DFT results

With DFT-HSE06, we obtain for Cu2GeSeTe2 in Cmc21, #36 a calculated widest gap near the Fermi level of 0.430 eV and a calculated gap between filled and empty levels of 0.430 eV.

With r2SCAN+rVV10, we obtain for aluminum at the indium position in Ge2BiInTe5 in P3m1, #156 (1-in-4 replacement) a lattice constant a of 4.214 Å, a lattice constant c of 17.55 Å, a mean distance from the doped site to its 6 nearest neighbours of 2.853 Å and a change in volume per atom of -0.691 %.

Calculations on FePd2Cu in P4/mmm with SevenNet-0 (machine-learned potential) (remark: doubtful: it relaxed to a cell whose proportions differ from the given one's by over 8%) yield an elastic constant C44 of 63.91 GPa, a Poisson's ratio (Hill average) of 0.398, a longitudinal speed of sound in a polycrystal of 4.234 km/s, a transverse speed of sound in a polycrystal of 1.745 km/s and an elastic Debye temperature of 244.5 K.

Calculations on Pt12Te15I in R3m with r2SCAN+SOC yield a density of states within about 0.4 eV of the Fermi level of 0.351 states/eV per atom.